DFT results

Compound  Case  Theory  Remark  Result
silyl-transfer reaction AlCl3 + Si2H6 → Al(SiH3)Cl2 + SiH3Cl in the gas phase  -  r²SCAN-D4//ωB97X-D3(BJ)  not checked against measurements; part of the path wasn't followed, so the barrier may be higher  activation enthalpy at 298 K relative to the separated reactants on the singlet surface 111.8 kJ mol⁻¹
gas-phase reaction SiHMe(OEt)2 + H2O → SiH(OH)(OEt)2 + CH4  -  CCSD(T)//PBE0-D3(BJ)  not checked against measurements; the barrier from the reactants' complex may be much higher  one-step enthalpic barrier at 298 K, measured from the isolated reactants 171.2 kJ mol⁻¹
the gas-phase reaction HfCl4 + cyclo[OSiH2OSiH2] → Hf(OSiH2OSiH2Cl)Cl3  second reactant: a molecular model of a siloxane ring of two Si; surface modeled: silica  CCSD(T)//ωB97X-D3(BJ)  not checked against measurements; its basis overbinds saddles with such heavy atoms, so the barrier is probably too low  activation enthalpy at 298 K relative to the separated reactants on the singlet surface -47.6 kJ mol⁻¹
gas-phase reaction SiH3(SiMe3) → SiH2 + SiHMe3  -  PBE0-D3(BJ)//ωB97M-V  the same calculation in ωB97M-V missed its lab check; the saddle lies below the separated products  one-step enthalpic barrier at 298 K 154.5 kJ mol⁻¹
gas-phase reaction Ga(Me-amd) + H2O → Ga(OH) + HMe-amd  Me-amd: N,N'-dimethylacetamidinato  ωB97M(2)//PBE0-D3(BJ)  not checked against measurements; the saddle lies below the separated products; the reactants first form a complex; the barrier from the reactants' complex may be much higher  one-step enthalpic barrier at 298 K, measured from the isolated reactants -19.7 kJ mol⁻¹
gas-phase reaction Zn(iPr)Cl → ZnHCl + propene  -  PBE0-D3(BJ)  not checked against measurements  one-step enthalpic barrier at 298 K 213.3 kJ mol⁻¹; single-step entropy of the transition state relative to the reactants at 298 K and 1 bar 2 J/(mol K)
gas-phase reaction SiH3(NMe2) + H2O → SiH2(NMe2)(OH) + H2  -  PBE0-D3(BJ)  not checked against measurements; the barrier from the reactants' complex may be much higher  one-step enthalpic barrier at 298 K, measured from the isolated reactants 115.8 kJ mol⁻¹; entropy of the transition state relative to the separated reactants at 298 K and 1 bar, single step -157 J/(mol K)
gas-phase reaction SiH3(OSiH3) → SiH2 + SiH3(OH)  -  PBE0-D3(BJ)  not checked against measurements; the saddle lies below the separated products  one-step enthalpic barrier at 298 K 323.3 kJ mol⁻¹; single-step entropy of the transition state relative to the reactants at 298 K and 1 bar 4 J/(mol K)